Simulation summary

Calculations on gaseous Ir(acac)3 (name: tris(acetylacetonato)iridium) with ωB97M-V//ωB97X-D3(BJ) (remark: not checked against measurements; the ion is at best metastable) yield an adiabatic electron affinity of -0.08 eV and an anion vertical detachment energy of 0.21 eV.